We ran r²SCAN on GaInBN3 in Cm and found that its calculated VBM–CBM gap is 1.63 eV.
When Ni2Pd3Co in Amm2 (+3% equibiaxial strain in (001)) is calculated with EAM (force field), the E_strained − E_unstrained is 15.47 meV per atom and the average in-plane stress (tensile positive) is 6.082 GPa.
We ran GGA-PBEsol on Li2CdZnP2 in R3m (+2% biaxial strain in the (0001) plane) (remark: doubtful) and found that its static dielectric constant ε0 is 18.6.
When ordered Ta0.5Nb0.5N in Pc is calculated with GGA-PBEsol, the volume per atom is 10.7 Å³ per atom.